DFT results

[DFT-HSE06] B4 zinc oxide, pair made of S substituting for O and S substituting for O (S_{O}–S_{O}), charge +1, spin 1/2, about Cs symmetry, nucleus: O with 4 Zn at 1.94 to 1.98 Å, 3.33 Å from the atom with the most spin, mean of 2 alike (remark: this charge is never the stable one): ¹⁷O HFC principal value Aii (lowest in magnitude) = 0.11 MHz, principal component of A(¹⁷O) with the second-largest magnitude = 0.19 MHz, ¹⁷O A-tensor eigenvalue of largest magnitude = -3.82 MHz, core spin-polarisation contribution to A_iso(¹⁷O) = 1.03 MHz